Calculated properties

compound, symmetry, system, theory, remark, result
"SiH₃CH₃* ⟶ SiH₂CH₃* + H* on a 5.1 nm⁻² F-precovered, Si-terminated PtSi(011) surface (b < a < c)", -, supercell area of 1.58 nm², harmonic transition-state theory on r2SCAN+rVV10//rev-vdW-DF2, the same calculation in rev-vdW-DF2 missed its lab check on clean surfaces' barriers; it may split as it lands, log10 of the forward rate constant in s⁻¹ (200 °C) 8.1; log10 of the forward rate constant in s⁻¹ (300 °C) 8.8; log10 of the forward rate constant in s⁻¹ (400 °C) 9.3
monoclinic HfO2, P21/c, "N on O's site next to a vacancy of O, on the O site with 3 Hf neighbours at a mean 2.08 Å and the O site with 3 Hf neighbours at a mean 2.08 Å, net spin 1 μB at charge +2 and 0 μB at charge +1, in a metastable form at charge +1", DD-r2SCAN, "one charge is never the lowest (negative U); such barriers missed their lab check, and real ones can be far lower", classical capture barrier from the configuration-coordinate curves (electron capture at charge +2) 1.91 eV; Marcus capture barrier (electron capture at charge +2) 1.72 eV
RuTi, Pm-3m, "V_Ru–Cl complex, 4 Ti and 1 Ru around the chlorine atom", r²SCAN, "rough, from a coarse k-mesh", relaxation volume 6.7 Å³
α-cristobalite SiO₂(101) surface with 2.4 OSi(CH3)3 and 2.4 OH groups per nm², -, "C atom (in C5H5F3O2; bonded to 3 H and C) of reacted trifluoroacetylacetone (enol) (turned into C6H8F3O2 (with CH3 from the slab, on Si)), θ = 0.61 nm⁻²", PBEsol ΔSCF on r2SCAN+rVV10 geometries, "its lab check passed, but had no case like this; one of several forms of this termination; other products may be lower", "core-level C 1s binding energy (from the vacuum level of the adsorbate-free surface, calibrated to one measured line) 290.11 eV"
MgO, Fm-3m, "Ni on Mg's site, net spin 1 μB at charge +1 and 2 μB at charge 0", HSE06, "the carrier changes its orbital on the way; such barriers missed their lab check, and real ones can be far lower", classical capture barrier from the configuration-coordinate curves (electron capture at charge +1) 2.31 eV; Marcus capture barrier (hole capture at charge 0) 0.03 eV
cation-deficient rocksalt Zn₀.₆₇Mg₀.₃₃O with 4.17% La and 2.08% compensating vacancies on the cation sublattice, -, "zero stress, one Zn₂₉Mg₁₆La₂O₄₈ special quasirandom structure (SQS)", PBEsol, the same calculation in r2SCAN+rVV10 missed its lab check, energy relative to the wurtzite phase 77.1 meV per formula unit
"6-atom W cluster on hydroxylated α-Al₂O₃(0001), with 15.3 bridging OH per nm²", -, "putative global minimum, unreacted with the surface", HSE06+D3(BJ)//r2SCAN+rVV10, the same calculation in r2SCAN+rVV10 missed its lab check; the intact adatom is only metastable; rests on an intact structure that is metastable against reacting with the surface, binding energy per atom against isolated adatoms (positive if bound) 3.50 eV
amorphous InGaZnO4, -, "Zn atom (bonded to 4 O; 3.50 Å from the defect) at interstitial H (charge -1; as H on metal; nearest metals Ga at 1.7 Å, Zn at 1.7 Å, Zn at 2.7 Å, Ga at 3.3 Å and Ga at 3.3 Å)", r²SCAN, such values missed their lab check; a learned potential made the glass; usually not the lowest form at this charge; includes a lasting rearrangement of the glass, quadrupole coupling C_Q of ⁶⁷Zn 31.5 MHz; field-gradient asymmetry η 0.43
β-Ga2O3 (C2/m) with V on 1.67% of the Ga sites (6.3×10²⁰ cm⁻³), -, "periodic array of neutral dopants, site beside 6 O, at the undoped r2SCAN lattice, no spin-orbit coupling", TASK on r2SCAN geometries, not checked against measurements, mean energy of the lowest minority-spin V d level in the conduction band (above the valence band edge) 5.55 eV; bottom of the lowest minority-spin V d level in the conduction band (above the valence band edge) 5.52 eV; top of the lowest minority-spin V d level in the conduction band (above the valence band edge) 5.65 eV; filling of the lowest minority-spin V d level in the conduction band 0.0 %; share on V of the lowest minority-spin V d level in the conduction band 84 %
"free-standing monolayer h-BN with a four-atom hole (one N and its three neighbours) whose 6 rim atoms each carry one H, plus one adsorbed Ni atom", -, -, RPBE on r2SCAN+rVV10 geometries, not checked against measurements; assumes that the spin changes freely, barrier to pass through the sheet from where it lands 0.04 eV
molybdenite (MoS₂), P6₃/mmc, "P-on-S substitution complexed with a C-on-S substitution (PS–CS), 2H polytype, at the measured lattice, charge -1, atom: Mo with 1 C at 2.01 Å, 4 S at 2.38 to 2.39 Å and 1 P at 2.43 Å, 2.0 Å from the defect", HSE06 ΔSCF on r2SCAN geometries, "such values missed their lab check, which had only other elements", core-level Mo 3d binding-energy shift (relative to the perfect crystal) -0.86 eV
Ge₄SeS₃, P-1, "Pt-on-Ge substitution (PtGe), ordered alloy, host site 2i (neighbors: 2 × S, 1 × Se, ⟨d⟩ = 2.48 Å)", r2SCAN+rVV10 with HSE06 band edges, -, zero phonon line (electron capture at charge 0) 0.87 eV; relaxation energy (electron capture at charge 0) 0.47 eV; emission width at 300 K (electron capture at charge 0) 0.37 eV
clean (001) facet of monoclinic WO₃, -, "reaction ZnEt2 → ZnEt* + Et* (dissociative adsorption), 1.08 nm² supercell", r2SCAN+rVV10, "not checked against measurements; charge probably enters the slab's conduction band, so it's sensitive to the k-mesh and method", "reaction energy (from the separated reactants to the product, at the best site found) -1.78 eV"
aqueous Si-N bond cleavage of SiF₂-NH in the SiF₂NH(SiH₂NH)₃ ring (silicon nitride cluster model) by HF with H₃O⁺, -, "1 M pre-complexed etchant, +3 explicit H2O, associative route", PBE0-D3(BJ)/SMD//B3LYP-D4, "this method missed its lab check; in ωB97M-V/SMD it lies below a neighboring minimum, so is no barrier from that side", "Gibbs energy of the second transition state relative to the separated reactants (H transfer, 25 °C) -6.1 kJ/mol"
amorphous Ga-Zn mixed oxide with a molar Ga-to-Zn ratio of 1:1, -, "Zn atom (bonded to 4 O; 2.67 Å from the defect) at an O vacancy holding one H (charge +1; as H on metal; the missing O was bonded to 1 Ga and 3 Zn; nearest metals Ga at 1.9 Å, Zn at 2.1 Å, Zn at 2.7 Å, Ga at 2.8 Å and Zn at 3.1 Å)", LAK on r2SCAN geometries, such values missed their lab check; a learned potential made the glass, quadrupole coupling C_Q of ⁶⁷Zn 33.2 MHz
Ti₃SiC₂, P6₃/mmc, "interstitial H atom (Hᵢ), ground-state configuration, H adjacent to 2 Ti and 3 Si", r²SCAN, -, vibrational energy ħω of H in the fixed host (lowest of three modes) 43 meV; vibrational energy ħω of H in the fixed host (middle of three modes) 43 meV; vibrational energy ħω of H in the fixed host (highest of three modes) 168 meV
bare GaSb(110), -, "etch step XeF2(g) → 2 F (each on 1 Ga) + Xe (near the surface, with no covalent bond to it) (XeF2 breaking its Xe-F bond), 1.58 nm² cell", RPBE//r2SCAN+rVV10, not checked against measurements, reaction energy (from the separated reactants to the product) -4.26 eV
gas-phase reaction Hf(CH3)2Cp2 + SiH3OSiOSiH3 → Hf(Si(CH3)(OSiH3)2)(CH3)Cp2, -, "second reactant: a molecular model of a twofold Si, which is a silylene; surface modeled: silica", transition-state theory with Eckart tunneling on PW6B95-D3(BJ)//ωB97X-D3(BJ), "not checked against measurements; overstated, as the saddle lies below the reactants", "log10 of the rate constant in cm³ molecule⁻¹ s⁻¹ (100 °C, high-pressure limit) -13.0; log10 of the rate constant in cm³ molecule⁻¹ s⁻¹ (200 °C, high-pressure limit) -13.7; log10 of the rate constant in cm³ molecule⁻¹ s⁻¹ (300 °C, high-pressure limit) -14.2; log10 of the rate constant in cm³ molecule⁻¹ s⁻¹ (400 °C, high-pressure limit) -14.5"
c-BN, -, Br-on-N substitution (BrN), r²SCAN, -, "distance from the Br atom to its nearest neighbour, B (charge +1) 1.88 Å; displacement of the Br atom from the lattice site (charge +1) 0.06 Å; distance from the Br atom to its nearest neighbour, B (charge 0) 1.89 Å; displacement of the Br atom from the lattice site (charge 0) 0.08 Å; distance from the Br atom to its nearest neighbour, B (charge -1) 1.86 Å; displacement of the Br atom from the lattice site (charge -1) 0.05 Å"
COOH adsorbate on Ir(211) precovered with acetylacetonate (acac) at an areal density of 1.6 nm⁻², -, "1.82 nm² cell, acac: acetylacetonate", RPBE//rev-vdW-DF2, the same calculation in rev-vdW-DF2 missed its lab check on clean surfaces; the layer has a lower arrangement that the search missed; the search may have missed a lower arrangement of the layer, "formation energy (against H2O(g), CH4(g) and H2(g)) 1.27 eV"
the aqueous cleavage of the Si-N bond of Si(NH2)(OH)2-NH2 (a cluster model of silicon nitride) by HF with HCl, -, "3 further explicit waters, etchant at 1 mol/L, its parts already together, associative path", r2SCAN-D4/SMD//B3LYP-D4, this method missed its lab check, "Gibbs energy of the reactant complex relative to the separated reactants (25 °C) -39.7 kJ/mol; Gibbs energy of the first transition state relative to the separated reactants (Si-F forms and H transfer, 25 °C) -19.0 kJ/mol; Gibbs energy of the first intermediate relative to the separated reactants (adduct, 25 °C) -65.4 kJ/mol; Gibbs energy of the second transition state relative to the separated reactants (2 H transfers, 25 °C) -56.8 kJ/mol; Gibbs energy of the second intermediate relative to the separated reactants (adduct, 25 °C) -56.6 kJ/mol; Gibbs energy of the third transition state relative to the separated reactants (3 H transfers, 25 °C) -54.0 kJ/mol"
gaseous Sn(SiMe3)Cl3, -, name: trichloro(trimethylsilyl)tin, binary-encounter-Bethe (BEB) theory on G0W0 levels//ωB97X-D3(BJ), not checked against measurements, total electron-impact ionization cross section at 12 eV 0.541 Å²; total electron-impact ionization cross section at 15 eV 3.84 Å²; total electron-impact ionization cross section at 20 eV 10.6 Å²; total electron-impact ionization cross section at 30 eV 19.4 Å²; total electron-impact ionization cross section at 50 eV 25.9 Å²; total electron-impact ionization cross section at 70 eV 26.8 Å²
hexagonal La₂O₃, P-3m1, "Si-on-La substitution (SiLa), charge +1, nearly C3v symmetry, local vibrational mode: the 2nd highest of 3, mostly of atoms other than the defect's Si", RPBE at r2SCAN's lattice, "its lab check passed, but had no case like this", harmonic wavenumber 774 cm-1
a-La₂Si₂O₇, -, "reaction Si-O + HCl → Si-Cl + H-O of one molecule with one Si-O bond, attack at Si with 4 O nearest neighbors, breaking a typical 1.69 Å bond to O, which has 2 Si and 1 La neighbors and bond angles of 90° and 135° with that bond", r2SCAN+rVV10, a learned potential made the glass; other bonds change too; the highest of 3 saddles; leaves out any barrier to the bond's final parting; includes a lasting rearrangement of the glass, zero-point correction to the transition-state energy (relative to the free gas and the empty glass) 0.07 eV
dissociation of adsorbed CCHCH₂O into adsorbed CH₂CHC and O on Pt(111), -, -, r2SCAN+rVV10//rev-vdW-DF2, not checked against measurements, reaction energy (each species adsorbed separately) -0.28 eV
wurtzite-phase Al₀.₆₇Sc₀.₃₃N(0001) layer between two platinum (111) contacts held at the same potential, -, "8 cation planes thick, ordered alloy with zigzag chains of the rarer cation, fcc Pt strained to fit the film, abrupt single-domain model, with Hf in place of all the outermost cations at its top interface, polarized toward the top interface", TASK on r2SCAN+rVV10 geometries, not checked against measurements, out-of-plane electric field in the film (negative if it opposes the polarization) -3.9 MV/cm
the reaction Si2H6* → SiH3SiH2* + H* on Rh(111) precovered with 11.9 F per nm², -, 1.01 nm² cell, harmonic transition-state theory on rev-vdW-DF2, "this method missed its lab check on clean surfaces' barriers; the saddle has no imaginary mode on a rigid slab; may be too fast, as any rise to the separated fragments isn't counted; a reactant or product has no intact minimum", "log10 of the reaction probability per collision from the gas (300 °C, if the layer doesn't block it) 0.0"
HfZrO₄, Pc, "W-on-Hf substitution complexed with a La-on-Zr substitution (WHf–LaZr), polar orthorhombic phase, Hf and Zr in alternate (001) planes, charge 0, spin 1/2, about C1 symmetry, nucleus: O with 1 W at 1.98 Å, 2 Zr at 2.15 to 2.27 Å and 1 Hf at 2.38 Å, 1.98 Å from the atom with the most spin", DD-PBE0 on HSE06 geometries, -, isotropic ¹⁷O hyperfine coupling a 1.36 MHz; axial ¹⁷O hyperfine coupling b (A∥ = a + 2b) -4.60 MHz; quadrupole coupling eQVzz/h of ¹⁷O -2.52 MHz; net spin on the atom (in its Voronoi cell) 0.028 electrons
a-In–Ga–Zn–O with cation ratio In:Ga:Zn = 5:1:3, -, "O atom (bonded to 1 In, 1 Ga and 2 Zn; 3.03 Å from the defect) at interstitial H (charge -1; as a hydroxyl; nearest metals Zn at 2.3 Å, Zn at 2.4 Å, In at 2.5 Å, Zn at 2.7 Å and Ga at 2.8 Å)", HSE06 on r2SCAN geometries, "such values missed their lab check; a learned potential made the glass; the structure isn't a minimum in HSE06; it may ionize in a larger cell; metals trap two of the electrons, and in HSE06 such forms are almost never as stable as charge +1; includes a lasting rearrangement of the glass", quadrupole coupling C_Q of ¹⁷O -2.49 MHz
ZrAl₃, I4/mmm, "DO₂₃, stretched along [110] with transverse and shear stresses relaxed", RPBE, the same calculation in r2SCAN missed its lab check, ideal tensile strength (first peak of the true stress) 15.7 GPa
adsorbed N₂ on Mo(110) with preadsorbed CH₂CHCH₂ at 2.7 per nm², -, supercell area of 1.12 nm², rev-vdW-DF2, -, net Bader charge on the adsorbate -1.48 e; work function change on adsorption 0.06 eV; highest harmonic wavenumber of the adsorbate 1057 cm-1
lone Pt ad-atom on Al(110), -, -, transition-state theory on RPBE with r2SCAN+rVV10's prefactor, "the same calculation in r2SCAN+rVV10 missed its lab check on barriers; the adatom is metastable, as it's lower once it enters or rearranges the surface; the prefactor is assumed, and may be tenfold off", rate per path of exchange with a surface atom (25 °C) 2000 s⁻¹; rate per path of exchange with a surface atom (100 °C) 130000 s⁻¹; rate per path of exchange with a surface atom (250 °C) 1.5e+07 s⁻¹; rate per path of exchange with a surface atom (400 °C) 2.1e+08 s⁻¹